First-principles data

[DFT-r2SCAN] NiGeTe (space group P21/c): density of states at the Fermi level = 0.23 per eV per atom